r2SCAN+U gives trigonal Cr7O12 (P312, No. 149) a volumetric mass density of 5.09 g/cm^3, an energy relative to competing phases of 82 meV atom⁻¹ and a D(EF) of 0.12 per eV per atom. r2SCAN gives monoclinic Tl5Mo6Te9 (Pm, No. 6) a net spin moment of 0.00 μ_B/atom. r2SCAN gives rhombohedral AgCuF6 (R-3, No. 148) a highest magnetic moment on any atom of 1.06 Bohr magnetons and a magnetization of 0.00 T. As measured, IrAs3 (Im-3) has a density of 9.12 g/cm³ (skutterudite, 298 K, X-ray density). PBE predicts that IrAs3 (Im-3) has a volumetric mass density of 8.76 g/cm^3, an energy relative to competing phases of -68 meV atom⁻¹, a cohesive energy Ec of 4.48 eV per atom and a D(EF) of 0.00 per eV per atom. PBE predicts that cubic Rh2VSn (Fm-3m, No. 225) has a volumetric mass density of 9.94 g/cm^3, an energy relative to competing phases of 112 meV atom⁻¹, a cohesive energy Ec of 5.31 eV per atom and a D(EF) of 1.39 per eV per atom. rev-vdW-DF2 gives RbAsSeS (Cm) a formation energy of -0.62 eV per atom. r2SCAN+rVV10 gives orthorhombic LiPb2O2Cl (Cmc21, No. 36) a net spin moment of 0.00 μ_B/atom. r2SCAN+rVV10 gives monoclinic Rb2HgBr4 (P21/m, No. 11) a formation energy of -1.38 eV per atom. r2SCAN gives LuCu5S4 (Pm) a formation energy of -0.71 eV per atom. r2SCAN+rVV10 gives monoclinic RbMnO2 (C2/m, No. 12) a highest magnetic moment on any atom of 3.24 Bohr magnetons, a magnetization of 0.00 T and an energy gain of the FM state over the most stable alternative spin configuration of -61 meV per magnetic atom. r2SCAN predicts that orthorhombic FeHfO3 (Cmcm, No. 63) has a highest magnetic moment on any atom of 3.33 Bohr magnetons, a magnetization of 0.00 T and an energy gain of the FM state over the most stable alternative spin configuration of -33 meV per magnetic atom. r2SCAN gives KAu4Ga4 (I422) a calculated energy band gap of 0.00 eV. In the lab, Rb2CrCl4 (K2NiF4 type, I4/mmm) shows an ordered moment of 3.8 μB (for Cr, 4.3 K, neutron scattering). In the lab, Rb2CrCl4 (phase not stated) shows a saturation magnetisation of 0.227 T. r2SCAN+U+rVV10 gives orthorhombic Rb2CrCl4 (Cmce, No. 64) (remark: the magnetic order is undecided) a highest magnetic moment on any atom of 3.46 Bohr magnetons, a magnetization of 0.23 T and an energy gain of the FM state over the most stable alternative spin configuration of 0.0 meV per magnetic atom. r2SCAN predicts that cubic BAs has a formation energy of -0.10 eV per atom. r2SCAN gives Ca2CoAlO5 (C2) (remark: the magnetic order is undecided) a net spin moment of 0.22 μ_B/atom. r2SCAN predicts that monoclinic SrCuMnF7 (C2/c, No. 15) has a highest magnetic moment on any atom of 3.20 Bohr magnetons, a magnetization of 0.24 T and an energy gain of the FM state over the most stable alternative spin configuration of -38 meV per magnetic atom.